Computed values

When Hg2CdBr2F4 (P-3m1) is calculated with r²SCAN+D4, the atomic volume is 21.4 Å³ per atom.
We ran r²SCAN+rVV10 on monoclinic Bi(BF₄)F₂ (Cm) and found that its atomic volume is 13.9 Å³ per atom.
We ran r2SCAN on wolframite-type nickel(II) molybdate and found that its atomic volume is 10.5 Å³ per atom.
When orthorhombic Cu₃Te₂Se (Pmm2) is calculated with r²SCAN+rVV10, the atomic volume is 21.3 Å³ per atom.